Simulation summary

monoclinic Al7Pt (C2/m)
functional: HSE06
remark: doubtful: it includes the strain energy of another functional's geometry
heat of formation: -0.29 eV per atom

tetragonal Mo2VTa3 (P4/mmm)
functional: r²SCAN
heat of formation: -0.12 eV per atom